Calculated properties

We ran r2SCAN-D4//ωB97X-D3(BJ) on the vapor-phase conversion of Si(OCH₃)₄ and AlCl₃ into SiCl(OCH₃)₃ and Al(CH₃O)Cl₂ by exchange of ligands (remark: not checked against measurements) and found that its H(products) − H(reactants) at 298 K is 24.5 kJ/mol.